Computed values

crystal  symmetry  case  theory  remark  smallest-magnitude principal value of the ⁸⁹Y hyperfine tensor [MHz]  intermediate-magnitude principal value of the ⁸⁹Y hyperfine tensor [MHz]  ⁸⁹Y principal hyperfine coupling constant (largest in magnitude) [MHz]
cubic Y2O3  Ia-3  F on O's site next to Hf on Y's site, charge -1, spin 1/2, on the Y site with 6 O at a mean 2.28 Å, about C1 symmetry, nucleus: Y with 6 O at 2.24 to 2.39 Å, 3.77 Å from the atom with the most spin  HSE06  hardly checked against measurements for such a metal; the orbital term is left out, and may be large; the isotropic part lacks core polarization  -23.3  -24.3  -32.9